{"compound": "BiO9Sb3", "space_group": "P2_1/m, no. 11", "method": "r2SCAN+rVV10", "net spin moment [μB/atom]": 0.00}
{"compound": "β-N2SZr2", "method": "r2SCANh", "net spin moment [μB/atom]": 0.00}
{"compound": "As4GeHg2Si", "space_group": "I-4, no. 82", "method": "r2SCAN+rVV10", "net spin moment [μB/atom]": 0.00}
{"compound": "BaBe3O4", "space_group": "P-62c", "method": "r²SCAN", "net spin moment [μB/atom]": 0.00}
{"compound": "WC-type HfS", "method": "r2SCAN+rVV10", "net spin moment [μB/atom]": 0.00}
{"compound": "rhombohedral Al4C3", "space_group": "R-3m", "method": "HSEsol", "net spin moment [μB/atom]": 0.00}
{"compound": "β-CNb2", "method": "r²SCAN", "net spin moment [μB/atom]": 0.00}
{"compound": "sudovikovite (PtSe2)", "method": "optB86b-vdW", "net spin moment [μB/atom]": 0.00}
{"compound": "CuCd2InSe4", "space_group": "I-42m", "method": "r²SCAN", "net spin moment [μB/atom]": 0.00}
{"compound": "AsTeTi", "space_group": "Immm, no. 71", "method": "r²SCAN", "net spin moment [μB/atom]": 0.00}
{"compound": "Ca2GeN4Pb", "space_group": "Pmn2_1, no. 31", "method": "r²SCAN", "net spin moment [μB/atom]": 0.00}
{"compound": "Cu13Pd3", "space_group": "P4/mmm, no. 123", "method": "r²SCAN", "net spin moment [μB/atom]": 0.00}
{"compound": "Cd2MoO7Se", "space_group": "P2_1, no. 4", "method": "HSE", "net spin moment [μB/atom]": 0.00}
{"compound": "Cl2O5Sb4", "space_group": "P2_1/c, no. 14", "method": "rev-vdW-DF2", "net spin moment [μB/atom]": 0.00}
{"compound": "Lu3Sc", "space_group": "P63/mmc", "method": "r²SCAN", "net spin moment [μB/atom]": 0.61}
{"compound": "Co2La9Sn3", "space_group": "P-3m1, no. 164", "method": "r²SCAN", "net spin moment [μB/atom]": 0.00}
{"compound": "BaCoP2Ru", "space_group": "I-4m2, no. 119", "method": "r2SCAN+rVV10", "net spin moment [μB/atom]": 0.00}
{"compound": "Mg3O2Sc9", "space_group": "P-3m1, no. 164", "method": "r2SCAN+rVV10", "remark": "the magnetic order is undecided", "net spin moment [μB/atom]": 0.04}
{"compound": "AlHfPt", "space_group": "P-62m, no. 189", "method": "r²SCAN", "net spin moment [μB/atom]": 0.00}
{"compound": "NiAs-type STi", "method": "r2SCAN+rVV10", "net spin moment [μB/atom]": 0.00}
{"compound": "Be2Sn2SbP3", "space_group": "C2", "method": "r2SCAN+rVV10", "net spin moment [μB/atom]": 0.00}
{"compound": "Zr3TiN4", "space_group": "P-3m1", "method": "r²SCAN", "net spin moment [μB/atom]": 0.00}
{"compound": "BaPtAs2", "space_group": "Cmcm", "method": "r²SCAN", "net spin moment [μB/atom]": 0.00}
{"compound": "Ca3O4Sr", "space_group": "Cmmm, no. 65", "method": "HSE", "net spin moment [μB/atom]": 0.00}